Simulation summary

Task: estimate the r²SCAN result for In5Ga3Bi8 in C2/m (remark: doubtful).
Answer: mean density of states in a window of roughly ±0.4 eV centred on E_F 0.578 states/eV per atom

Task: estimate the MS0 result for trigonal Ta2Sn2SSe7 in P3m1, trigonal ((0001) plane strained biaxially by +0.8%).
Answer: mean density of states in a window of roughly ±0.4 eV centred on E_F 0.331 states/eV per atom

Q: What does r²SCAN give for tetragonal Mn2PdCu3Fe6 in P4/mmm, tetragonal?
A: The mean density of states in a window of roughly ±0.4 eV centred on E_F is 0.502 states/eV per atom, the electron spin polarization in an energy window around E_F is -42.34 % and the maximum local spin moment is 3.276 μB.

Task: estimate the HSE06 result for Fe5Ni4Si3 in Imm2 (Imm2 order with 67% unlike pairs).
Answer: mean density of states in a window of roughly ±0.4 eV centred on E_F 0.276 states/eV per atom, electron spin polarization in an energy window around E_F -9.27 % and maximum local spin moment 3.288 μB

Task: estimate the r²SCAN result for monoclinic Ni4Ti2ZrHfSi4 in Cm, monoclinic (uniaxially strained by +2.4% along [100]).
Answer: mean density of states in a window of roughly ±0.4 eV centred on E_F 0.595 states/eV per atom

Task: estimate the HSE06 result for ZrNbZn6 in Cmmm (P4/mmm order).
Answer: mean density of states in a window of roughly ±0.4 eV centred on E_F 0.403 states/eV per atom

Task: estimate the PBEsol result for BaY2Se3 in P-3m1 (P3m1 order with 33% unlike pairs).
Answer: mean density of states in a window of roughly ±0.4 eV centred on E_F 0.425 states/eV per atom and ΔE vs. C2/m order 0.000 meV atom⁻¹

Experimentally, unstrained Sr2LaFe3O9 (phase not stated) has an ordered moment of 2.8 μB (for Fe, Fe5+ site, charge-ordered state, approximate, neutron diffraction).
Task: estimate the PBEsol result for Sr2LaFe3O9 in P-3m1 (-0.5% biaxial strain in the (0001) plane).
Answer: mean density of states in a window of roughly ±0.4 eV centred on E_F 0.327 states/eV per atom, electron spin polarization in an energy window around E_F -51.49 %, maximum local spin moment 2.672 μB, strain energy 0.718 meV atom⁻¹ and avg. in-plane stress (+ = tension) -1.841 GPa

Task: estimate the r²SCAN result for CrPt2Cd in P4/mmm.
Answer: mean density of states in a window of roughly ±0.4 eV centred on E_F 0.670 states/eV per atom and maximum local spin moment 3.004 μB

Q: What does rev-vdW-DF2 give for monoclinic SbTeSe4 in C2/m, monoclinic?
A: The mean density of states in a window of roughly ±0.4 eV centred on E_F is 0.343 states/eV per atom and the ΔE vs. P2/m order is 0.760 meV atom⁻¹.

Q: What does r²SCAN give for orthorhombic Ti12CO3N2 in Cmm2, orthorhombic (at 5 GPa)?
A: The mean density of states in a window of roughly ±0.4 eV centred on E_F is 0.500 states/eV per atom.

Q: What does PBEsol give for monoclinic Sc5GeSeS4 in C2/m, monoclinic ((010) plane strained biaxially by +1.2%)?
A: The mean density of states in a window of roughly ±0.4 eV centred on E_F is 0.220 states/eV per atom, the strain energy is 3.355 meV atom⁻¹ and the avg. in-plane stress (+ = tension) is 2.212 GPa.

Q: What does r2SCAN+rVV10 give for tetragonal Al3Ni8CoTi4 in P4/mmm, tetragonal (at 8 GPa)?
A: The mean density of states in a window of roughly ±0.4 eV centred on E_F is 0.734 states/eV per atom, the electron spin polarization in an energy window around E_F is -1.68 % and the maximum local spin moment is 2.002 μB.

Q: What does PBEsol give for orthorhombic Ni5Ir7 in Pmm2, orthorhombic?
A: The mean density of states in a window of roughly ±0.4 eV centred on E_F is 1.414 states/eV per atom.

Task: estimate the r2SCAN+D3(BJ) result for trigonal NbZrHf2S8 in P3m1, trigonal.
Answer: mean density of states in a window of roughly ±0.4 eV centred on E_F 0.213 states/eV per atom

Q: What does r²SCAN give for trigonal Bi3NiCo2La9 in P-3m1, trigonal (uniaxially strained by +1.2% along [1-100]) (remark: doubtful: the cells may differ in a second way, such as a distortion that only some of them made, so their differences needn't come from the stated change)?
A: The mean density of states in a window of roughly ±0.4 eV centred on E_F is 0.891 states/eV per atom.

Q: What does HSE06 give for tetragonal AuIn3Sr4N4 in I4mm, tetragonal ((001) plane strained biaxially by +1.5%)?
A: The mean density of states in a window of roughly ±0.4 eV centred on E_F is 0.205 states/eV per atom.

Task: estimate the GFN1-xTB (tight binding) result for orthorhombic MoNb2TiS8 in Imm2, orthorhombic (keeping the ZrNb2MoS8 lattice).
Answer: mean density of states in a window of roughly ±0.4 eV centred on E_F 0.879 states/eV per atom

Task: estimate the r²SCAN result for Pd5AuAgIn5 in Cm (-1% biaxial strain in the (100) plane).
Answer: mean density of states in a window of roughly ±0.4 eV centred on E_F 0.358 states/eV per atom, strain energy 2.335 meV atom⁻¹ and avg. in-plane stress (+ = tension) -1.931 GPa

Task: estimate the LDA result for rhombohedral InB6As3Sb4 in R3m, rhombohedral.
Answer: mean density of states in a window of roughly ±0.4 eV centred on E_F 0.164 states/eV per atom

Task: estimate the PBEsol result for hexagonal TaZr3Sb2As2 in P-6m2, hexagonal.
Answer: mean density of states in a window of roughly ±0.4 eV centred on E_F 0.393 states/eV per atom

Task: estimate the LDA result for WV3O8 in Cmmm.
Answer: mean density of states in a window of roughly ±0.4 eV centred on E_F 0.527 states/eV per atom, electron spin polarization in an energy window around E_F 60.64 % and maximum local spin moment 1.494 μB

Q: What does rev-vdW-DF2 give for monoclinic W4TaNbCN5 in Pm, monoclinic?
A: The mean density of states in a window of roughly ±0.4 eV centred on E_F is 0.370 states/eV per atom.

Q: What does HSE06 give for orthorhombic SnCdAg2Se4 in Ama2, orthorhombic?
A: The mean density of states in a window of roughly ±0.4 eV centred on E_F is 0.205 states/eV per atom.

Task: estimate the N12 result for trigonal MoW2NbS8 in P3m1, trigonal (uniaxially strained by -1.2% along [1-100]).
Answer: mean density of states in a window of roughly ±0.4 eV centred on E_F 0.202 states/eV per atom

Task: estimate the PBEsol result for tetragonal NiPd2 in I4/mmm, tetragonal (AFM, alternating (110) planes).
Answer: mean density of states in a window of roughly ±0.4 eV centred on E_F 1.777 states/eV per atom, maximum local spin moment 0.692 μB and energy with respect to the ferromagnetically initialized state 63.02 meV per Ni atom

Task: estimate the PBEsol result for tetragonal Al6MnLa in P4/mmm, tetragonal (AFM, alternating (110) planes).
Answer: mean density of states in a window of roughly ±0.4 eV centred on E_F 0.575 states/eV per atom, maximum local spin moment 1.958 μB and total energy relative to the ferromagnetically initialized calculation 56.60 meV per Mn atom

Q: What does v2-sregTM give for NbMo3Se6Te2 in P3m1 (-0.8% biaxial strain in the (0001) plane) (remark: doubtful: the average over energy may be far from the value at the Fermi level itself, and can even change the other way)?
A: The mean density of states in a window of roughly ±0.4 eV centred on E_F is 0.276 states/eV per atom.

Q: What does HSEsol give for tetragonal MnCdGe in P4/nmm, tetragonal (keeping the CdMnSi lattice)?
A: The mean density of states in a window of roughly ±0.4 eV centred on E_F is 0.259 states/eV per atom.

Experimentally, Ir2Np (cubic Laves phase (MgCu2 type), Fd-3m) has an ordered moment of 0.6 μB (for Np, neutron diffraction or Mössbauer).
Q: What does PBEsol give for rhombohedral Ir2Np in R-3m, rhombohedral?
A: The mean density of states in a window of roughly ±0.4 eV centred on E_F is 2.167 states/eV per atom and the maximum local spin moment is 3.030 μB.

Task: estimate the HSE06 result for CaCu2O3 in Pmmn (-1% biaxial strain in the (001) plane).
Answer: mean density of states in a window of roughly ±0.4 eV centred on E_F 0.196 states/eV per atom, strain energy 1.466 meV atom⁻¹ and avg. in-plane stress (+ = tension) -1.945 GPa

Task: estimate the HSE06 result for cubic ZnIrFeTi in F-43m, cubic (noncoplanar tetrahedral spin state).
Answer: mean density of states in a window of roughly ±0.4 eV centred on E_F 0.389 states/eV per atom and maximum local spin moment 3.055 μB